Simulation summary

monoclinic Ge<sub>2</sub>Sb<sub>4</sub>SeTe<sub>7</sub> in No. 6, neutral V<sub>Te</sub> defect (site 6 of 7), 28-atom cell, chemical potentials of the pure elements; r2SCAN (remark: doubtful: it includes the strain energy of another functional's geometry); E<sub>form</sub>: 1.40 eV
NbS in P-3m1, B substituting for S, 1 in 18; PBEsol (remark: doubtful); substitution energy E<sub>sub</sub>: 1.30 eV
cubic LaPdRuY(110) slab in No. 216, 4.9 Å slab; r2SCAN; surface energy per unit area: 0.90 J/m^2
tetragonal CoFe<sub>2</sub>MnNi<sub>2</sub>(110) slab in No. 123, 6.9 Å slab; PBEsol; work function Φ: 4.63 eV
tetragonal AlBSb<sub>2</sub> in No. 122; TASK; average electron effective mass: 0.27 m₀
orthorhombic Au<sub>4</sub>Si<sub>3</sub>Sr<sub>2</sub>Zn in No. 21; r2SCAN; D(E) averaged from about 0.4 eV below to about 0.4 eV above E<sub>F</sub>: 0.369 states/eV per atom
rhombohedral BaGe<sub>2</sub>Mg<sub>2</sub>Zn<sub>2</sub> in No. 166; SOGGA; D(E) averaged from about 0.4 eV below to about 0.4 eV above E<sub>F</sub>: 0.250 states/eV per atom
trigonal AlHf<sub>2</sub>Ni<sub>4</sub>Zn(10-10) slab in No. 164, 10.5 Å slab; SG4; calculated band gap E<sub>g</sub>: 0.00 eV